formula & system & method & remark & QCC C_Q for In-115 [MHz] \\
\hline
amorphous InGaZnO4 & In atom (bonded to 6 O at 2.10 to 2.38 Å), defect-free, quenched sample 3 & r2SCAN with semicore states & such values missed their lab check, which had only other elements; a learned potential made the glass & -127 \\